Calculated properties

Calculations on Cr3MoV4 in Pmmm with r2SCAN meta-GGA yield a lightness (L*) of 80, a CIE a* of 0.00, a CIELAB yellow-blue coordinate b* of -1 and a CIE 1976 a,b chroma of 1.

Calculations on GaAgBa3 in C2/m with r2SCAN meta-GGA yield a resistivity × MFP, worst axis of 130 ×10⁻¹⁶ Ω m² and a current spin polarisation P of -5 %.

With r2SCAN meta-GGA, we obtain for Al2ZnSr in Cmcm a ħω_p of 4.15 eV, a root mean square (RMS) electron velocity on the Fermi surface of 6.98 ×10⁵ m/s, a ρλ of 20.9 ×10⁻¹⁶ Ω m², a lowest plasma frequency ωp of 4.07 eV, a Drude plasma energy (maximum over directions) of 4.22 eV and a resistivity–mean free path product along the best axis of 19.2 ×10⁻¹⁶ Ω m².

Calculations on C20H16Cd2N10O16 in P-1 with r²SCAN+rVV10 yield an electric field gradient Vzz at Cd of -6.60 ×10²¹ V/m² and a Cd-site field-gradient asymmetry parameter of 0.66.

With r2SCAN meta-GGA, we obtain for Be2LiNaF6 in C2/c a mean Bader charge on sodium atoms of 0.90 e, a mean Bader charge on lithium atoms of 0.92 e, a mean Bader charge on beryllium atoms of 1.79 e and a mean Bader charge on fluorine atoms of -0.90 e.

With r2SCAN meta-GGA, we obtain for SnPtMg in Pnma a formation energy of -0.6 eV/atom.

Calculations on Al7Au4Y3 in C2/m with r2SCAN meta-GGA yield a DOS at the Fermi level (SOC included) of 0.28 per eV per atom.

Calculations on BaSr2InN in P4/mmm with r²SCAN+rVV10 yield a N 2p orbital occupancy per atom of 4.8 and a mean energy of the filled nitrogen 2p states measured from the Fermi level of -1.08 eV.

With r2SCAN meta-GGA, we obtain for InRh4Ca2As3 in P-4m2 a DOS at the Fermi level of 0.38 per eV per atom.

With r²SCAN+U, we obtain for Ba3Fe2IrO9 in P-3m1 a G of 68.8 GPa, a modulus of elasticity of 178 GPa, a Poisson ratio of 0.29, a ρ_calc of 7.23 g/cm3, a modulus of hydrostatic compression of 141 GPa and an A^U of 0.97.

With r2SCAN meta-GGA, we obtain for LaCaH5 in I41md a La 5d orbital occupancy per atom of 2.0, an occupied La 5d band centre relative to the VBM of -2.27 eV, a La 4f orbital occupancy per atom of 0.2, an occupied La 4f band centre relative to the VBM of -1.20 eV, a H 1s orbital occupancy per atom of 1.3 and an occupied H 1s band centre relative to the VBM of -2.19 eV.

With r²SCAN+SOC, we obtain for CdBa2PoO6 in Fm-3m a valence-band spin splitting of 0.00 meV, a valence-band spin-splitting coefficient α of 0.00 eV Å, a conduction-band spin splitting Δc of 0.00 meV and a CB spin-splitting coefficient α of 0.00 eV Å.

With r2SCAN meta-GGA, we obtain for Mg3Pd2Ga in P4/mmm an optical reflectivity R at 450 nm of 67 %, an optical reflectivity R at 550 nm of 77 %, an optical reflectivity R at 633 nm of 73 % and an optical reflectivity R at 650 nm of 72 %.

With r²SCAN+rVV10 shifted to the HSE06 gap, we obtain for InYLi2Br6 in R3 an ordinary refractive index at 589 nm of 2.05 and a refractive index along the c axis at 589 nm of 2.03.

Calculations on BiLa4Sb2N2 in C2/m with r²SCAN+rVV10 yield a N 2p orbital occupancy per atom of 3.8 and a mean energy of the filled nitrogen 2p states measured from the Fermi level of -2.27 eV.

Calculations on TiPt2S6 in C2/m with r²SCAN+rVV10 yield a 44 component of the elastic stiffness tensor in Voigt notation of 42.9 GPa, a 55 component of the elastic stiffness tensor in Voigt notation of 10.8 GPa, a 66 component of the elastic stiffness tensor in Voigt notation of 8.8 GPa, a 15 component of the elastic stiffness tensor in Voigt notation of -0.3 GPa, a 25 component of the elastic stiffness tensor in Voigt notation of 2.8 GPa and a 35 component of the elastic stiffness tensor in Voigt notation of 14.2 GPa.